Formula; Symmetry; System; Functional; Remark; 200 K lattice thermal conductivity [W/m·K]; 400 K lattice thermal conductivity [W/m·K]; 600 K lattice thermal conductivity [W/m·K]
3C-SiC; F-43m; Ru on C's site, neutral, 1e20 defects/cm³; PBEsol (partly with r²SCAN force constants) + T-matrix and Boltzmann transport; "the same calculation in r2SCAN missed its lab check; may not be converged in the phonon mesh; from a small supercell, whose images affect the defect strongly"; 231; 150; 112